Calculated properties

[DFT-r2SCAN] amorphous InGaZnO4 (a-InGaZnO4), O atom (neighbours Ga at 1.85 Å (which has 4 O), Ga at 1.90 Å (4 O), In at 2.20 Å (4 O); 2.97 Å from the defect) at an O vacancy (charge +1; the missing O was bonded to 1 In and 3 Zn; nearest metals Zn at 1.9 Å, Zn at 2.0 Å, In at 2.2 Å, Zn at 2.4 Å and Ga at 3.4 Å) (remark: a learned potential made the glass; it may ionize in a larger cell; this form is never the stable one in HSE06): s-orbital spin population in the atom's PAW sphere = 0.011 electrons, atomic p spin population (PAW sphere) = 0.051 electrons